{"compound": "SnTe (tin(II) telluride)", "space_group": "#225", "system": "on the lattice of GeTe", "method": "DFT (r2SCAN)", "modulus of rigidity (Hill average) [GPa]": 34.53, "VRH-averaged elastic modulus E [GPa]": 92.24, "c11 [GPa]": 254.1, "c12 [GPa]": 13.25, "c44 [GPa]": 9.57, "polycrystalline Poisson's ratio ν (Hill average)": 0.336}
{"compound": "NiPtCu6", "space_group": "#123", "method": "vdW-DF-cx", "near-Fermi-level density of states (DOS, window half-width ≈ 0.2 eV) [states/eV per atom]": 0.474}